r2SCAN run on In2N8Ti9 (P-3m1), spin-orbit: if heavy finished: logarithmic average phonon frequency ω_log in r2SCAN, including any spin-orbit correction = 32.3 meV, clean-limit λ_L (r2SCAN, SOC-corrected where applicable) = 74 nm, intrinsic coherence length ξ_0 (r²SCAN, SOC-corrected where applicable) = 34 nm, r2SCAN Fermi-surface spread of the superconducting gap Δ_k, including any spin-orbit correction = 48 %, r2SCAN λ⟨ω²⟩ with spin-orbit correction where applied = 1091 meV², J_d (clean limit) = 54 MA/cm²
r2SCAN run on NbV2 (Fd-3m), spin-orbit: if heavy finished: logarithmic average phonon frequency ω_log in r2SCAN, including any spin-orbit correction = 18.8 meV, clean-limit λ_L (r2SCAN, SOC-corrected where applicable) = 88 nm, intrinsic coherence length ξ_0 (r²SCAN, SOC-corrected where applicable) = 6 nm, r2SCAN Fermi-surface spread of the superconducting gap Δ_k, including any spin-orbit correction = 32 %, r2SCAN λ⟨ω²⟩ with spin-orbit correction where applied = 583 meV², thermodynamic critical magnetic field at 0 K = 442 mT
r2SCAN run on AgBMg (P-3m1), spin-orbit: if heavy finished: logarithmic average phonon frequency ω_log in r2SCAN, including any spin-orbit correction = 35.5 meV, clean-limit λ_L (r2SCAN, SOC-corrected where applicable) = 40 nm, intrinsic coherence length ξ_0 (r²SCAN, SOC-corrected where applicable) = 3483 nm, r2SCAN Fermi-surface spread of the superconducting gap Δ_k, including any spin-orbit correction = 406 %, r2SCAN λ⟨ω²⟩ with spin-orbit correction where applied = 1294 meV²
r2SCAN run on CaNb2CN2 (P63/mmc), spin-orbit: if heavy finished: logarithmic average phonon frequency ω_log in r2SCAN, including any spin-orbit correction = 22.6 meV, clean-limit λ_L (r2SCAN, SOC-corrected where applicable) = 77 nm, intrinsic coherence length ξ_0 (r²SCAN, SOC-corrected where applicable) = 51 nm, r2SCAN Fermi-surface spread of the superconducting gap Δ_k, including any spin-orbit correction = 19 %, r2SCAN λ⟨ω²⟩ with spin-orbit correction where applied = 896 meV²
r2SCAN run on Mo2CuIn8 (P4/mmm), spin-orbit: if heavy finished: logarithmic average phonon frequency ω_log in r2SCAN, including any spin-orbit correction = 13.2 meV, r2SCAN λ⟨ω²⟩ with spin-orbit correction where applied = 68 meV²
r2SCAN run on AsSSc (P3m1), spin-orbit: if heavy finished: logarithmic average phonon frequency ω_log in r2SCAN, including any spin-orbit correction = 23.8 meV, clean-limit λ_L (r2SCAN, SOC-corrected where applicable) = 106 nm, intrinsic coherence length ξ_0 (r²SCAN, SOC-corrected where applicable) = 364 nm, r2SCAN Fermi-surface spread of the superconducting gap Δ_k, including any spin-orbit correction = 68 %, r2SCAN λ⟨ω²⟩ with spin-orbit correction where applied = 319 meV²
r2SCAN run on ScMo2C2H (P-3m1), spin-orbit: if heavy finished: logarithmic average phonon frequency ω_log in r2SCAN, including any spin-orbit correction = 35.9 meV, clean-limit λ_L (r2SCAN, SOC-corrected where applicable) = 66 nm, intrinsic coherence length ξ_0 (r²SCAN, SOC-corrected where applicable) = 26 nm, r2SCAN Fermi-surface spread of the superconducting gap Δ_k, including any spin-orbit correction = 39 %, r2SCAN λ⟨ω²⟩ with spin-orbit correction where applied = 2023 meV²
r2SCAN run on As6Mg4Pd6Rh (Im-3m), spin-orbit: if heavy finished: logarithmic average phonon frequency ω_log in r2SCAN, including any spin-orbit correction = 12.5 meV, clean-limit λ_L (r2SCAN, SOC-corrected where applicable) = 75 nm, intrinsic coherence length ξ_0 (r²SCAN, SOC-corrected where applicable) = 459 nm, r2SCAN Fermi-surface spread of the superconducting gap Δ_k, including any spin-orbit correction = 35 %, r2SCAN λ⟨ω²⟩ with spin-orbit correction where applied = 107 meV²
r2SCAN run on C2MoSc (P63/mmc), spin-orbit: if heavy finished: logarithmic average phonon frequency ω_log in r2SCAN, including any spin-orbit correction = 21.9 meV, clean-limit λ_L (r2SCAN, SOC-corrected where applicable) = 86 nm, intrinsic coherence length ξ_0 (r²SCAN, SOC-corrected where applicable) = 2 nm, r2SCAN Fermi-surface spread of the superconducting gap Δ_k, including any spin-orbit correction = 24 %, r2SCAN λ⟨ω²⟩ with spin-orbit correction where applied = 3081 meV²
r2SCAN run on barium monogermanide (Cmcm), spin-orbit: if heavy finished: logarithmic average phonon frequency ω_log in r2SCAN, including any spin-orbit correction = 9.9 meV, r2SCAN λ⟨ω²⟩ with spin-orbit correction where applied = 29 meV²
r2SCAN run on Zr11Al7 (P-31m), spin-orbit: if heavy finished: logarithmic average phonon frequency ω_log in r2SCAN, including any spin-orbit correction = 15.2 meV, clean-limit λ_L (r2SCAN, SOC-corrected where applicable) = 92 nm, intrinsic coherence length ξ_0 (r²SCAN, SOC-corrected where applicable) = 71 nm, r2SCAN Fermi-surface spread of the superconducting gap Δ_k, including any spin-orbit correction = 34 %, r2SCAN λ⟨ω²⟩ with spin-orbit correction where applied = 207 meV²
r2SCAN run on PdH (R3m), spin-orbit: if heavy finished: logarithmic average phonon frequency ω_log in r2SCAN, including any spin-orbit correction = 19.9 meV, clean-limit λ_L (r2SCAN, SOC-corrected where applicable) = 35 nm, intrinsic coherence length ξ_0 (r²SCAN, SOC-corrected where applicable) = 437 nm, r2SCAN Fermi-surface spread of the superconducting gap Δ_k, including any spin-orbit correction = 89 %, r2SCAN λ⟨ω²⟩ with spin-orbit correction where applied = 1798 meV²
r2SCAN run on H3LiNi (Pm-3m), spin-orbit: if heavy finished: logarithmic average phonon frequency ω_log in r2SCAN, including any spin-orbit correction = 75.2 meV, r2SCAN λ⟨ω²⟩ with spin-orbit correction where applied = 3563 meV²
r2SCAN run on C3Sc2Tc2 (C2/m), spin-orbit: if heavy finished: logarithmic average phonon frequency ω_log in r2SCAN, including any spin-orbit correction = 25.9 meV, clean-limit λ_L (r2SCAN, SOC-corrected where applicable) = 64 nm, intrinsic coherence length ξ_0 (r²SCAN, SOC-corrected where applicable) = 276 nm, r2SCAN Fermi-surface spread of the superconducting gap Δ_k, including any spin-orbit correction = 52 %, r2SCAN λ⟨ω²⟩ with spin-orbit correction where applied = 784 meV²
r2SCAN run on C5Ti2V3 (R-3m), spin-orbit: if heavy finished: logarithmic average phonon frequency ω_log in r2SCAN, including any spin-orbit correction = 32.6 meV, clean-limit London penetration depth = 63 nm, intrinsic coherence length ξ_0 (r²SCAN, SOC-corrected where applicable) = 42 nm, r2SCAN Fermi-surface spread of the superconducting gap Δ_k, including any spin-orbit correction = 78 %, r2SCAN λ⟨ω²⟩ with spin-orbit correction where applied = 1229 meV²
r2SCAN run on GaAl3 (Pm-3m), spin-orbit: if heavy finished: logarithmic average phonon frequency ω_log in r2SCAN, including any spin-orbit correction = 19.1 meV, clean-limit λ_L (r2SCAN, SOC-corrected where applicable) = 20 nm, intrinsic coherence length ξ_0 (r²SCAN, SOC-corrected where applicable) = 747 nm, r2SCAN Fermi-surface spread of the superconducting gap Δ_k, including any spin-orbit correction = 35 %, r2SCAN λ⟨ω²⟩ with spin-orbit correction where applied = 314 meV²
r2SCAN run on ScZr2 (R-3m), spin-orbit: if heavy finished: logarithmic average phonon frequency ω_log in r2SCAN, including any spin-orbit correction = 12.9 meV, clean-limit λ_L (r2SCAN, SOC-corrected where applicable) = 82 nm, intrinsic coherence length ξ_0 (r²SCAN, SOC-corrected where applicable) = 21 nm, r2SCAN Fermi-surface spread of the superconducting gap Δ_k, including any spin-orbit correction = 51 %, r2SCAN λ⟨ω²⟩ with spin-orbit correction where applied = 210 meV²
r2SCAN run on rock-salt ScS (Fm-3m), spin-orbit: if heavy finished: logarithmic average phonon frequency ω_log in r2SCAN, including any spin-orbit correction = 16.0 meV, clean-limit λ_L (r2SCAN, SOC-corrected where applicable) = 40 nm, intrinsic coherence length ξ_0 (r²SCAN, SOC-corrected where applicable) = 62 nm, r2SCAN Fermi-surface spread of the superconducting gap Δ_k, including any spin-orbit correction = 54 %, r2SCAN λ⟨ω²⟩ with spin-orbit correction where applied = 327 meV², J_d (clean limit) = 99 MA/cm²
r2SCAN run on Pd12P2H5 (Pmm2), spin-orbit: if heavy finished: logarithmic average phonon frequency ω_log in r2SCAN, including any spin-orbit correction = 20.4 meV, clean-limit λ_L (r2SCAN, SOC-corrected where applicable) = 62 nm, intrinsic coherence length ξ_0 (r²SCAN, SOC-corrected where applicable) = 41 nm, r2SCAN Fermi-surface spread of the superconducting gap Δ_k, including any spin-orbit correction = 155 %, r2SCAN λ⟨ω²⟩ with spin-orbit correction where applied = 965 meV²
r2SCAN run on ordered Ba0.75Sr0.25Si2 (P-3m1), spin-orbit: if heavy finished: logarithmic average phonon frequency ω_log in r2SCAN, including any spin-orbit correction = 21.8 meV, r2SCAN λ⟨ω²⟩ with spin-orbit correction where applied = 218 meV²
r2SCAN run on B7C13Ca3 (Pmm2), spin-orbit: if heavy finished: logarithmic average phonon frequency ω_log in r2SCAN, including any spin-orbit correction = 68.3 meV, clean-limit λ_L (r2SCAN, SOC-corrected where applicable) = 116 nm, intrinsic coherence length ξ_0 (r²SCAN, SOC-corrected where applicable) = 8 nm, r2SCAN Fermi-surface spread of the superconducting gap Δ_k, including any spin-orbit correction = 125 %, r2SCAN λ⟨ω²⟩ with spin-orbit correction where applied = 7616 meV²
r2SCAN run on BNb2Ti (Cmcm), spin-orbit: if heavy finished: logarithmic average phonon frequency ω_log in r2SCAN, including any spin-orbit correction = 16.6 meV, clean-limit London penetration depth = 51 nm, intrinsic coherence length ξ_0 (r²SCAN, SOC-corrected where applicable) = 24 nm, r2SCAN Fermi-surface spread of the superconducting gap Δ_k, including any spin-orbit correction = 32 %, r2SCAN λ⟨ω²⟩ with spin-orbit correction where applied = 495 meV²
r2SCAN run on LiSc2O3 (I4/mmm), spin-orbit: if heavy finished: logarithmic average phonon frequency ω_log in r2SCAN, including any spin-orbit correction = 33.9 meV, clean-limit λ_L (r2SCAN, SOC-corrected where applicable) = 51 nm, intrinsic coherence length ξ_0 (r²SCAN, SOC-corrected where applicable) = 356 nm, r2SCAN Fermi-surface spread of the superconducting gap Δ_k, including any spin-orbit correction = 71 %, r2SCAN λ⟨ω²⟩ with spin-orbit correction where applied = 709 meV²
r2SCAN run on Al3S4 (Fd-3m), spin-orbit: if heavy finished: logarithmic average phonon frequency ω_log in r2SCAN, including any spin-orbit correction = 20.3 meV, clean-limit λ_L (r2SCAN, SOC-corrected where applicable) = 53 nm, intrinsic coherence length ξ_0 (r²SCAN, SOC-corrected where applicable) = 1879 nm, r2SCAN λ⟨ω²⟩ with spin-orbit correction where applied = 361 meV²